amorphous Ga-Zn-O with Ga:Zn = 1:1, O atom (neighbours Zn at 1.90 Å (which has 4 O), Zn at 1.91 Å (4 O), Zn at 1.93 Å (4 O)), non-defective cell, melt-quench realization 6, spectrum broadened by 1 eV, photon energies calibrated using the experimental ZnO peak by r2SCAN with a full core hole (remark: such values missed their lab check; a learned potential made the glass) -> leading-edge position of the O K-edge XAS at σ_abs = 0.25 Mb 531.69 eV, centre of gravity of the oxygen K-edge X-ray absorption spectrum over 528–548 eV 538.57 eV, oxygen K-edge absorption peak energy (1st of 5 peaks) 533.7 eV, energy of the 2nd of 5 peaks in the O K-edge XANES 537.0 eV, energy of the 3rd of 5 absorption maxima at the oxygen K edge 539.9 eV, location of the 4th of 5 maxima in the O K-edge absorption cross-section 542.9 eV
amorphous oxide with a metal composition of In:Ga:Zn = 2:1:3, O atom (neighbours Zn at 1.89 Å (which has 5 O), Ga at 1.92 Å (4 O), Zn at 1.97 Å (4 O), In at 2.45 Å (6 O); 3.93 Å from the defect) at an O vacancy (charge +2; the missing O was bonded to 2 In, 1 Ga and 1 Zn; nearest metals In at 2.2 Å, Ga at 2.3 Å, In at 2.3 Å, Zn at 2.9 Å and Zn at 3.4 Å), convolved with a 1 eV broadening function, energies calibrated on the observed peak of ZnO by LAK with a full core hole on r2SCAN geometries (remark: such values missed their lab check; a learned potential made the glass; includes a lasting rearrangement of the glass) -> leading-edge position of the O K-edge XAS at σ_abs = 0.25 Mb 531.61 eV, centre of gravity of the oxygen K-edge X-ray absorption spectrum over 528–548 eV 538.74 eV, oxygen K-edge absorption peak energy (1st of 3 peaks) 533.0 eV, energy of the 2nd of 3 peaks in the O K-edge XANES 536.8 eV, energy of the 3rd of 3 absorption maxima at the oxygen K edge 544.0 eV
amorphous In-Ga-O with In:Ga = 1:1, random O atom, pristine by r2SCAN with a full core hole (remark: such values missed their lab check; a learned potential made the glass) -> site-averaged O K-edge XANES onset energy (7 sites with 3 In nearest neighbors, 0.25 Mb cross-section criterion, 1 eV broadening, energy scale aligned with the measured ZnO peak) 531.41 eV, photon energy at which the O K-edge cross-section first reaches 0.25 Mb, averaged over the 6 sites bonded to 3 In and 1 Ga (1 eV broadening, calibrated to the measured ZnO peak) 532.10 eV, site-averaged O K-edge XANES onset energy (3 sites with 4 In nearest neighbors, 0.25 Mb cross-section criterion, 1 eV broadening, energy scale aligned with the measured ZnO peak) 531.77 eV, photon energy at which the O K-edge cross-section first reaches 0.25 Mb, averaged over the 17 sites bonded to 1 In and 2 Ga (1 eV broadening, calibrated to the measured ZnO peak) 532.34 eV, spectral center of mass of the oxygen K-edge XAS within 528–548 eV, after 1 eV broadening and alignment to the measured ZnO peak, mean over 64 sites 538.54 eV, normalized first moment of the O K-edge XAS over 528–548 eV (1 eV broadening, energy axis aligned to the experimental ZnO peak, lowest of 64 sites) 537.82 eV
amorphous Ga-Zn oxide (Ga:Zn = 2:1), O atom (neighbours Ga at 1.87 Å (which has 3 O), Ga at 1.88 Å (5 O), Ga at 1.98 Å (5 O); 3.06 Å from the defect) at an O vacancy (charge 0; the missing O was bonded to 3 Ga; nearest metals Ga at 1.4 Å, Ga at 1.6 Å, Ga at 2.0 Å, Zn at 3.4 Å and Ga at 3.5 Å), 1 eV broadening, energy scale calibrated to ZnO's measured peak by r2SCAN with half a core hole (remark: such values missed their lab check; a learned potential made the glass) -> leading-edge position of the O K-edge XAS at σ_abs = 0.25 Mb 531.70 eV, centre of gravity of the oxygen K-edge X-ray absorption spectrum over 528–548 eV 539.42 eV, oxygen K-edge absorption peak energy (1st of 4 peaks) 536.2 eV, energy of the 2nd of 4 peaks in the O K-edge XANES 538.4 eV, energy of the 3rd of 4 absorption maxima at the oxygen K edge 540.9 eV, location of the 4th of 4 maxima in the O K-edge absorption cross-section 546.0 eV
melt-quenched amorphous InGaZnO4 (quench rate 270 K/ps), O atom (neighbours Zn at 2.01 Å (which has 4 O), Zn at 2.05 Å (4 O), Zn at 2.05 Å (4 O), In at 2.19 Å (6 O)), non-defective cell, melt-quench realization 5, spectrum broadened by 1 eV, photon energies calibrated using the experimental ZnO peak by LAK with a full core hole on r2SCAN geometries (remark: such values missed their lab check; a learned potential made the glass) -> leading-edge position of the O K-edge XAS at σ_abs = 0.25 Mb 531.36 eV, centre of gravity of the oxygen K-edge X-ray absorption spectrum over 528–548 eV 538.35 eV, oxygen K-edge absorption peak energy (1st of 4 peaks) 534.0 eV, energy of the 2nd of 4 peaks in the O K-edge XANES 536.1 eV, energy of the 3rd of 4 absorption maxima at the oxygen K edge 541.7 eV, location of the 4th of 4 maxima in the O K-edge absorption cross-section 544.6 eV
amorphous In-Zn oxide (In:Zn = 1:3), O atom (neighbours Zn at 1.94 Å (which has 4 O), Zn at 1.95 Å (4 O), Zn at 1.98 Å (4 O), Zn at 2.10 Å (4 O)), defect-free, quenched sample 6, 1 eV broadening, energy scale calibrated to ZnO's measured peak by LAK with a full core hole on r2SCAN geometries (remark: such values missed their lab check; a learned potential made the glass) -> leading-edge position of the O K-edge XAS at σ_abs = 0.25 Mb 531.88 eV, centre of gravity of the oxygen K-edge X-ray absorption spectrum over 528–548 eV 538.60 eV, oxygen K-edge absorption peak energy (1st of 2 peaks) 535.0 eV, energy of the 2nd of 2 peaks in the O K-edge XANES 536.7 eV
amorphous In-Ga-Zn oxide (In:Ga:Zn = 3:1:1), O atom (neighbours Ga at 1.84 Å (which has 4 O), Zn at 2.04 Å (5 O), Zn at 2.17 Å (4 O), In at 2.22 Å (4 O); 2.71 Å from the defect) at an O vacancy (charge 0; the missing O was bonded to 2 In and 2 Zn; nearest metals In at 1.6 Å, In at 1.8 Å, Zn at 2.3 Å, Zn at 2.5 Å and Zn at 3.2 Å), 1 eV broadening, energy scale calibrated to ZnO's measured peak by r2SCAN with a full core hole (remark: such values missed their lab check; a learned potential made the glass; includes a lasting rearrangement of the glass) -> leading-edge position of the O K-edge XAS at σ_abs = 0.25 Mb 531.72 eV, centre of gravity of the oxygen K-edge X-ray absorption spectrum over 528–548 eV 538.57 eV, oxygen K-edge absorption peak energy (1st of 3 peaks) 533.7 eV, energy of the 2nd of 3 peaks in the O K-edge XANES 538.9 eV, energy of the 3rd of 3 absorption maxima at the oxygen K edge 542.6 eV
amorphous In-Ga-Zn oxide (In:Ga:Zn = 1:3:6), O atom (neighbours Ga at 1.82 Å (which has 4 O), Ga at 1.84 Å (4 O), Zn at 1.97 Å (4 O)), defect-free, quenched sample 6, 1 eV broadening, energy scale calibrated to ZnO's measured peak by r2SCAN with half a core hole (remark: such values missed their lab check; a learned potential made the glass) -> leading-edge position of the O K-edge XAS at σ_abs = 0.25 Mb 532.92 eV, centre of gravity of the oxygen K-edge X-ray absorption spectrum over 528–548 eV 539.15 eV, oxygen K-edge absorption peak energy (1st of 2 peaks) 538.5 eV, energy of the 2nd of 2 peaks in the O K-edge XANES 543.8 eV
amorphous Ga-Zn-O with Ga:Zn = 1:2, O atom (neighbours Ga at 1.87 Å (which has 4 O), Zn at 1.97 Å (4 O), Zn at 2.00 Å (4 O), Zn at 2.17 Å (4 O)), non-defective cell, melt-quench realization 1, spectrum broadened by 1 eV, photon energies calibrated using the experimental ZnO peak by r2SCAN with a full core hole (remark: such values missed their lab check; a learned potential made the glass) -> leading-edge position of the O K-edge XAS at σ_abs = 0.25 Mb 532.58 eV, centre of gravity of the oxygen K-edge X-ray absorption spectrum over 528–548 eV 538.65 eV, oxygen K-edge absorption peak energy (1st of 3 peaks) 534.2 eV, energy of the 2nd of 3 peaks in the O K-edge XANES 538.7 eV, energy of the 3rd of 3 absorption maxima at the oxygen K edge 543.3 eV
amorphous In-Ga-O with In:Ga = 3:1, O atom (neighbours In at 2.13 Å (which has 6 O), In at 2.14 Å (6 O), In at 2.14 Å (6 O), In at 2.30 Å (6 O)), non-defective cell, melt-quench realization 5, spectrum broadened by 1 eV, photon energies calibrated using the experimental ZnO peak by LAK with a full core hole on r2SCAN geometries (remark: such values missed their lab check; a learned potential made the glass) -> leading-edge position of the O K-edge XAS at σ_abs = 0.25 Mb 531.63 eV, centre of gravity of the oxygen K-edge X-ray absorption spectrum over 528–548 eV 538.31 eV, oxygen K-edge absorption peak energy (1st of 2 peaks) 533.1 eV, energy of the 2nd of 2 peaks in the O K-edge XANES 538.5 eV
amorphous oxide with a metal composition of In:Ga:Zn = 2:3:1, O atom (neighbours Ga at 2.01 Å (which has 5 O), Ga at 2.03 Å (5 O), In at 2.10 Å (5 O), In at 2.39 Å (6 O)), non-defective cell, melt-quench realization 8, spectrum broadened by 1 eV, photon energies calibrated using the experimental ZnO peak by r2SCAN with half a core hole (remark: such values missed their lab check; a learned potential made the glass) -> leading-edge position of the O K-edge XAS at σ_abs = 0.25 Mb 531.85 eV, centre of gravity of the oxygen K-edge X-ray absorption spectrum over 528–548 eV 538.60 eV, oxygen K-edge absorption peak energy (1st of 4 peaks) 534.4 eV, energy of the 2nd of 4 peaks in the O K-edge XANES 537.8 eV, energy of the 3rd of 4 absorption maxima at the oxygen K edge 540.0 eV, location of the 4th of 4 maxima in the O K-edge absorption cross-section 545.4 eV
amorphous Ga-Zn-O with Ga:Zn = 1:5, O atom (neighbours Ga at 1.82 Å (which has 4 O), Zn at 1.96 Å (4 O), Zn at 1.97 Å (4 O)), non-defective cell, melt-quench realization 4, spectrum broadened by 1 eV, photon energies calibrated using the experimental ZnO peak by r2SCAN with half a core hole (remark: such values missed their lab check; a learned potential made the glass) -> leading-edge position of the O K-edge XAS at σ_abs = 0.25 Mb 532.06 eV, centre of gravity of the oxygen K-edge X-ray absorption spectrum over 528–548 eV 538.83 eV, oxygen K-edge absorption peak energy (1st of 2 peaks) 535.2 eV, energy of the 2nd of 2 peaks in the O K-edge XANES 542.5 eV